Computed values

At the HSE06+D3(BJ) level, BiScSb2Se2Te4 (Pm) (ε_biax = +0.5% in the (010) plane) shows a calculated band gap E_g of 1.02 eV.

At the r2SCAN level, LaGa2 (P6/mmm) shows a resistivity–mean free path product in the basal plane of 16.83 10⁻¹⁶ Ω m² and a c-axis resistivity–mean free path product of 24.03 10⁻¹⁶ Ω m².

According to GW (G0W0 from r²SCAN), Sc4Ba3O9 (R3) (in the Ba3Y4O9 lattice) has a calculated minimum direct band gap of 5.227 eV.

At the PBEsol level, CdPbSe2 (R-3m) (under uniaxial strain of +1% in the [0001] direction) shows a mean atomic volume of 25.3 A^3/atom.